Simulation summary

According to r2SCAN+rVV10, an unsupported (-111) nanosheet comprising 8 cationic layers of m-HfO2 (P21/c) (O → 2 F substitution, 4 per 44 Å² on each side) (remark: the same calculation in HSE06 missed its lab check; the k-mesh can miss a band edge) has an ionisation energy (from the bulk band edge, mean of both faces) of 9.98 eV.
At the r2SCAN+rVV10 level, a Pca2_1 ZrO2 (001) slab in vacuum (12 cation layers) (polar axis along c, clean surfaces, labeled by the as-cut polarization) (remark: not checked against measurements; the film left that phase as it relaxed, and what it became depends on the search; the k-mesh can miss a band edge) shows an ionisation energy (polarization's positive face) of 7.60 eV, an ionisation energy (polarization's negative face) of 7.61 eV, an electron affinity (polarization's positive face) of 3.48 eV, an electron affinity (polarization's negative face) of 3.49 eV and a calculated band gap (counting any surface states) of 4.12 eV.